At the PET-OMat-S (machine-learned potential) level, the (100) face of tetragonal NiAgCu₂ (space group I4/mmm, No. 139) (5.6 Å film) shows a surface energy of 1.48 J/m2.